HSE06 predicts that BaIr2Cu intermetallic (space group R3m) (remark: without LO-TO splitting) has a highest phonon wavenumber at q = 0 (without LO–TO splitting) of 225 cm^-1.

PBEsol gives Y2C electride (space group R-3m) (+0.8% biaxial strain in the (0001) plane) (remark: without LO-TO splitting) a highest phonon wavenumber at q = 0 (without LO–TO splitting) of 386 cm^-1.

HSE06 predicts that sodium nickel zinc oxide (Na2NiZnO4) (space group P2/m) (under uniaxial strain of +2.4% in the [100] direction) (remark: without LO-TO splitting) has a highest phonon wavenumber at q = 0 (without LO–TO splitting) of 596 cm^-1.

Stillinger-Weber (force field) predicts that cadmium mercury selenide (CdHgSe2) (space group P-4m2) (under 8 GPa) (remark: without LO-TO splitting) has a highest phonon wavenumber at q = 0 (without LO–TO splitting) of 280 cm^-1.

MACE-MPA-0 (machine-learned potential) predicts that Ti3W3Ge2Si (space group P-62m) (remark: without LO-TO splitting) has a highest phonon wavenumber at q = 0 (without LO–TO splitting) of 490 cm^-1.

MACE-MPA-0 (machine-learned potential) gives tungsten titanium tantalum carbide (WTi2TaC4) (space group R3m) (remark: without LO-TO splitting) a highest phonon wavenumber at q = 0 (without LO–TO splitting) of 686 cm^-1.

PET-MAD-S 1.6 (machine-learned potential) predicts that LaInF6 (space group Fm-3m) (+2% biaxial strain in the (001) plane) (remark: without LO-TO splitting) has a highest phonon wavenumber at q = 0 (without LO–TO splitting) of 575 cm^-1.

rVV10 gives Ti4SnGeAs2Te4 (space group I-42m) (under 6 GPa) (remark: without LO-TO splitting) a highest phonon wavenumber at q = 0 (without LO–TO splitting) of 274 cm^-1.